Calculated properties

Within LAK, F on O's site in a stack of monoclinic HfO2(010) between TiN(001) electrodes with 7.5 more O per nm² (4.5 Å from the electrode's outer plane at interface 1, in the monoclinic HfO2, at a site bonded to 3 Hf, 9.4×10¹³ per cm²) (remark: one site in one model) is found to have a defect-to-electrode electron transfer (Bader charge analysis) of 0.39 and a net atomic charge of F from Bader analysis of -0.82 e.